First-principles data

Pnma GdAlO3(100) on Fd-3m Si(110), fit 2 by r2SCAN+rVV10 with HSE06 band edges (remark: 4f levels left out) => valence offset (film less substrate) -4.62 eV, conduction offset (film less substrate) 1.10 eV; vs experimental value: the interface of Si with GdAlO3 (hexagonal): conduction band offset 2.1 eV (GdAlO3's edge is the higher, film, internal photoemission)
fcc Pt(111) on cubic Laves phase YPt2(111) by r2SCAN+rVV10 => work of separation 4.54 J/m², shortest distance across 2.60 Å, contact potential 2.09 eV
cubic PbSe(111) on trigonal La2O3(0001) by r2SCAN+rVV10 => work of separation 0.298 J/m², shortest distance across 2.46 Å, interface dipole 0.402 eV
P213 CoSi(111) on P63/mmc K3Bi(0001) by r2SCAN+rVV10 (remark: this method failed a lab check: work of separation) => work of separation 1.57 J/m²
cubic LaAlO3(110) on cubic InP(110) by r2SCAN+rVV10 with HSE06 band edges => valence offset (film less substrate) -2.44 eV, conduction offset (film less substrate) 1.05 eV
orthorhombic PdSi(111) on monoclinic V2O5(001) by r2SCAN+rVV10 => shortest distance across 1.63 Å, interface dipole -2.35 eV
tetragonal Zn3P2(001) on cubic CaS(100) by r2SCAN+rVV10 with HSE06 band edges => valence offset (film less substrate) 2.90 eV, conduction offset (film less substrate) 0.678 eV
P4/mmm FePd(001) on P-4m2 InGaP2(112) [zincblende (110)] by r2SCAN+rVV10 with HSE06 band edges (remark: this method failed a lab check: a barrier's change between two metals on one substrate) => electron barrier 0.833 eV, hole barrier 0.947 eV
Pm-3m HfIr3(110) on R-3c AlF3(10-14) by r2SCAN+rVV10 (remark: this method failed a lab check: work of separation) => work of separation 0.889 J/m²
Ti8ON3 (C2/m, no. 12) by r2SCAN => volume 12.3 Å³/atom
Pnma Sb2S3(100) on Fm-3m K2PdCl6(110) by r2SCAN+rVV10 => work of separation 0.159 J/m², shortest distance across 2.97 Å, interface dipole -0.674 eV
Fm-3m LaN(100) on I-4 Cu2ZnSnS4(001), fit 2 by r2SCAN+rVV10 => work of separation 1.55 J/m², shortest distance across 1.95 Å